Simulation summary

| Formula | Space group | Case | Theory | Result |
|---|---|---|---|---|
| Rb2Mg8YLuSb8 | C2/m | +1% isotropic strain within the (001) plane | GGA-PBEsol | longest Mg–neighbour distance in the first coordination sphere 3.340 Å; lattice strain perpendicular to the (001) planes -0.718 % |
| Mg3Hg3Se5S | Cm | +0.5% isotropic strain within the (001) plane | GGA-PBE | longest Mg–neighbour distance in the first coordination sphere 2.629 Å; lattice strain perpendicular to the (001) planes -0.409 % |
| ordered Mg0.25Zn0.75O | Cm | [001] axis strained uniaxially by +1% | GGA-PBEsol | longest Mg–neighbour distance in the first coordination sphere 1.978 Å; mean strain normal to the load axis -0.365 % |
| ordered Mg0.2Zn0.8O | Cm | +0.5% isotropic strain within the (100) plane | r²SCAN | longest Mg–neighbour distance in the first coordination sphere 1.968 Å; lattice strain perpendicular to the (100) planes -0.563 % |
| protoenstatite (magnesium metasilicate) | - | -3% isotropic strain within the (010) plane | LDA | longest Mg–neighbour distance in the first coordination sphere 2.249 Å; lattice strain perpendicular to the (010) planes 3.096 % |